HSE06 on r2SCAN geometries predicts that an O atom (bonded to 2 Ga and 1 Zn; 3.45 Å from the defect) at interstitial H (charge -1; as H on metal; nearest metals Zn at 1.6 Å, Ga at 1.9 Å, Zn at 2.7 Å, Zn at 3.0 Å and Zn at 3.6 Å) in amorphous InGaZnO4 (remark: such values missed their lab check; a learned potential made the glass; usually not the lowest form at this charge) has an oxygen-17 quadrupolar coupling C_Q of 3.88 MHz.
ωB97X-D3(BJ) gives gaseous SO2Cl⁻ (singlet, anion of: chlorodioxosulfur) a central atom–ligand distance d(S–O) of 1.452 Å, a r(S-Cl) of 2.449 Å, a Cl–S–O angle of 102 deg and a bond angle ∠(O–S–O) of 114 deg.
transition-state theory on rev-vdW-DF2//r2SCAN+rVV10 predicts that the reaction Si-H* + Hf(NMe2)4 → Si-NMe2* + HfH(NMe2)3 (Hf(NMe2)4 = tetrakis(dimethylamido)hafnium) at a full inhibitor layer of butylphosphonic acid (bound by BuPO3H2 + H* → PC4H10O3* + H2; 5.1 per nm²) on Si(100)-(2×1), with one H on each dimer atom (1.18 nm² cell, gas at 10 Pa) (remark: not checked against measurements; a surface atom is drawn up, over an unknown barrier; from a constrained structure, not a true saddle; other bonds change too; the final products' energy is unknown; with estimated vibrations) has a log10(net TOF / s⁻¹) at 150 °C, without competing reactions of -65.8, a log10(net TOF / s⁻¹) at 250 °C, without competing reactions of -54.2 and a log10(net TOF / s⁻¹) at 350 °C, without competing reactions of -46.4.
RPBE predicts that CO on clean W(110) (coverage 0.88 per nm², intact) (remark: the same calculation in r2SCAN+rVV10 missed its lab check) has an adsorption energy E<sub>ads</sub> (negative = exothermic) of -1.57 eV.
r2SCAN meta-GGA gives Si at the Σ7 (321)[-111] symmetric tilt grain boundary in fcc Ir (substituting for Ir 1.4 Å from the boundary plane, one solute atom per 0.83 nm²) (remark: this method missed its lab check) an energy of the segregated solute minus that of the solute on a substitutional site in bulk Ir of -0.35 eV.
r2SCAN+rVV10 on rev-vdW-DF2 geometries gives an ordered monolayer of the thiol C10H5F17S (R-SH → RS* + H*, R = 1H,1H,2H,2H-perfluorodecyl, H* on a surface anion) on bare (001) surface of the monoclinic polymorph of WO<sub>3</sub> (remark: not checked against measurements; a small difference, which magnifies errors; at one density or more, protons moved, so the layer isn't quite the equation's product) a differential reaction energy per molecule from 1.84 to 3.69 molecules/nm² (negative = favorable) of -1.8 eV.
r2SCAN+rVV10 predicts that a free-standing (111) slab of polar orthorhombic (Pca21) HfO<sub>2</sub> with 4 cation layers (polar axis c, with 4 H2O taken up on each face and 1 × (H⁺ taken off on the positive face and H⁺ added on the negative face) per 45 Å² cell) (remark: not checked against measurements) has a surface excess stress parallel to the cell edge of length 7.11 Å (positive values indicate tension) of 0.74 N/m, an in-plane surface stress normal to the 7.11 Å lattice vector (positive = tensile) of 0.77 N/m and a surface shear stress magnitude along the 7.11 Å cell vector of 0.03 N/m.
r2SCAN+rVV10 predicts that a supported Mo_3 cluster on bare GaN(10-10) (lowest flat-lying form) has a r<sub>min</sub>(Mo-Mo) within the cluster of 2.28 Å, a min. distance to a surface nitrogen atom of 2.03 Å, a Bader charge transfer from the cluster to the support (positive when the cluster loses electrons) of 0.96 e, a cluster net spin magnetic moment from Hirshfeld analysis of 1.5 μ_B and an adhesion energy from a single-point free-cluster reference at the supported geometry (positive if bound) of 7.08 eV.
HSE06 hybrid DFT predicts that interstitial Ta in rhombohedral Sb2Te3 (space group R-3m) (remark: a lower state may be missing; a charge may not be stable; a further charge may be stable; this method missed its lab check) has a highest stable charge q of 3 e and a lowest stable charge state q of -1 e.
B2GP-PLYP-D3(BJ)//ωB97X-D3(BJ) predicts that the gas-phase dissociative ionization e⁻ + LuCl → Lu + Cl⁺ + 2 e⁻ (remark: not checked against measurements; includes a large, rough spin-orbit shift; an atom's spin-orbit lowering may be too small) has an E<sub>th</sub> (thermochemical, 0 K) of 18.61 eV.
HISS + transition-state theory with a kT/h prefactor predicts that a regular O atom near the interface of amorphous Al2O3 on amorphous InGaZnO4 (2.5 Å into the amorphous InGaZnO4 from interface 2, total charge +1, reaction: O-H → H on another O, sought towards the channel's middle) (remark: one path at one site in one model; not checked against measurements) has a base-10 logarithm of the reverse rate constant (s⁻¹) including zero-point energy at 125 °C of 5.9 and a base-10 logarithm of the reverse rate constant (s⁻¹) including zero-point energy at 400 °C of 9.0.
PBE0-D3(BJ)//ωB97X-D3(BJ) predicts that the gas-phase dissociative ionization e⁻ + TiF4(PMe3) → TiF4⁺ + PMe3 + 2 e⁻ (remark: not checked against measurements) has an E<sub>th</sub> (thermochemical, 0 K) of 15.03 eV.
scalar-relativistic r2SCAN predicts that the chromium–cobalt neutral-atom pair in isolation (lowest electronic state found, positive if the Co end is positive) has a μ at 1.1 Å separation of -0.55 D, a μ at 1.2 Å separation of -0.62 D, a μ at 1.3 Å separation of -0.68 D, a μ at 1.4 Å separation of -0.80 D, a μ at 1.5 Å separation of -1.13 D and a μ at 1.6 Å separation of -1.04 D.
r2SCAN+rVV10//rev-vdW-DF2 predicts that surface decomposition of CH<sub>3</sub>CH<sub>2</sub>CH<sub>3</sub>* to CH<sub>3</sub>CHCH<sub>3</sub>* + H* on the Si termination of TiSi<sub>2</sub>(111) in the C54 phase (remark: not checked against measurements) has a surface reaction energy ΔE, each adsorbate in its own cell of 0.06 eV.
r2SCAN + Boltzmann transport predicts that 6R-calcium disilicide (space group R-3m) (remark: this method missed its lab check) has a phonon-limited electron mean free path at 295 K along the a axis, calculated as ρλ divided by the phonon-limited resistivity of 14.0 nm, an electron mean free path λ along c at 295 K, from the ρλ product and the phonon-limited resistivity of 27.8 nm, a current-weighted electron mean free path along the a axis at 295 K of 16.1 nm and a current-weighted electron mean free path along the c axis at 295 K of 31.8 nm.
TASK on r2SCAN geometries predicts that GaN:O (P63mc, [O] = 1.2×10²¹ cm⁻³, 2.78% of N sites) (periodic array of neutral dopants, at the undoped r2SCAN lattice, no spin-orbit coupling) (remark: not checked against measurements) has a penetration of the Fermi level into the rigid conduction band of the undoped host filled with as many electrons of 1.325 eV and a rigid-band DOS at E<sub>F</sub> of the host at the same n-type carrier concentration of 2e+21 per eV per cm³.
HSE06 at r2SCAN's lattice gives a C-on-Si antisite paired with interstitial H in 4H-silicon carbide (4H polytype, charge -1, Cs symmetry, local vibrational mode: the 3rd highest of 3, a bend or wag of H across its bond to C) a vibrational frequency in the harmonic approximation of 1358 cm^-1.
r2SCAN meta-GGA gives iridium interstitial in amorphous Cu<sub>50</sub>Ta<sub>50</sub> (relaxed from the largest voids, mean over sites) (remark: not checked against measurements; a learned potential made the glass; other atoms move most in some hops) an E<sub>sol</sub> at the saddle point of the easiest hop, referenced to bulk Ir of 0.99 eV.
r2SCAN meta-GGA gives the metal with the most spin at an O vacancy holding one H (charge 0; with one electron trapped on metals) in amorphous In-Ga oxide (In:Ga = 1:1) (remark: not checked against measurements; a learned potential made the glass; this method's Ga and In couplings were 30 to 70% too small in two measured radicals; the isotropic part lacks core polarization; such forms are almost never the stable ones; some sites may ionize in a larger cell) an isotropic ¹¹⁵In hyperfine coupling (mean over 4 sites where that is In) of 5788 MHz, a ¹¹⁵In isotropic hyperfine constant A<sub>iso</sub> (lowest of the 4 sites at which that atom is In) of 3321 MHz, an A<sub>iso</sub>(¹¹⁵In) (max. of 4 sites where that metal is In) of 7643 MHz and a scatter (1σ) of the isotropic ¹¹⁵In hyperfine coupling (over 4 sites where that is In) of 2056 MHz.
r2SCAN+rVV10 predicts that the band of the antisymmetric N-H stretch of weakly hydrogen-bonded NH2 bonded to Si (5 modes per cell) at the reacting site before the step N-H* + Hf(NMe2)4 → N-Hf(NMe2)3* + HNMe2 on β-Si<sub>3</sub>N<sub>4</sub>(0001) surface terminated with 6.0 NH<sub>2</sub> and 6.0 NH per nm² (1.5 nm² cell) (remark: such values missed their lab check in r2SCAN+rVV10) has an intensity-weighted mean harmonic frequency of 3600 cm^-1 and a harmonic vibrational frequency upon H-to-D isotopic substitution of 2654 cm^-1.
RPBE//r2SCAN+rVV10 predicts that the reaction SnH3* → SnH* + H2(g) (elimination from an adsorbed fragment; the group's H leaves with one of its own H atoms) at the two atoms of one dimer (Ge-SnH3 and Ge-H) on otherwise H-passivated Si(001)-2×1 surface (2.36 nm² cell) (remark: not checked against measurements; the surface rearranged as it relaxed) has a reaction energy with products at infinite separation of 0.50 eV, a reaction energy ΔE before by-product desorption, products adsorbed of 0.52 eV and a ΔE<sub>des</sub> of the gaseous product of -0.02 eV.
PBEsol ΔSCF on r2SCAN+rVV10 geometries gives a surface Rh atom (bonded to 9 Rh, and to S of the adsorbate; 0.1 Å above the adsorbate-free surface's top heavy atom; one of 2 alike) beside reacted EtSH (split into C2H5S (on Rh) and H (on Rh)) on bare Rh(111) slab (coverage 1.01 per nm²) (remark: its lab check passed, but had no case like this; other products may be lower) a Rh 3d5/2 core-level binding energy (CLBE, Fermi-level reference, aligned to one measured peak) of 307.02 eV and a ΔE<sub>B</sub>(Rh 3d5/2) relative to the substrate line of -0.20 eV.
transition-state theory on optB88-vdW//r2SCAN+rVV10 gives HfCl4 adsorbed on a full inhibitor layer of trimethoxy(propyl)silane (bound by Si(nPr)(OMe)3 + H* → SiC5H13O2* + CH4O; 1.8 per nm²), less one molecule per cell, on O-covered TiN(111) (1 ML O in the sites the next N layer would occupy), 1/3 of the O carrying H (1.62 nm² cell) (remark: not checked against measurements; with estimated vibrations) an Arrhenius parameter E<sub>a</sub> of molecular desorption at 250 °C of 1.67 eV, a log10[k<sub>des</sub>,mol (s⁻¹)] at 150 °C of -1.2, a log10[k<sub>des</sub>,mol (s⁻¹)] at 250 °C of 2.6 and a log10[k<sub>des</sub>,mol (s⁻¹)] at 350 °C of 5.2.
r2SCAN meta-GGA predicts that the Σ11 (77-1)/(-5-57)[1-10] asymmetric tilt grain boundary in rock-salt MgO (remark: from thin grains and few k-points, so it can be tenths of an eV off; the two grains' band edges are offset, which narrows the gap) has a highest occupied eigenvalue relative to the bulk VBM of 0.83 eV and a lowest empty level referenced to the bulk CBM of -1.46 eV.